wurtzite GaN with Zn on 12.5% of the cation sites and compensating vacancies on 4.17% of the N sites, fully relaxed, single Ga₄₂Zn₆N₄₆ SQS, single domain by PBEsol (remark: not checked against measurements) => stiffness matrix element C11 295 GPa, stiffness matrix element C12 115 GPa, stiffness matrix element C13 87 GPa, stiffness matrix element C33 328 GPa, stiffness matrix element C44 76 GPa
Ca-Hf co-doped wurtzite AlN with 16.7% Ca and 16.7% Hf on the cation sites, film orientation (0001), +3% biaxial strain, single quasi-random Al₃₂Ca₈Hf₈N₄₈ supercell, mono-domain by PBEsol (remark: not checked against measurements) => stiffness matrix element C11 235 GPa, stiffness matrix element C12 111 GPa, stiffness matrix element C13 107 GPa, stiffness matrix element C33 149 GPa, stiffness matrix element C44 94 GPa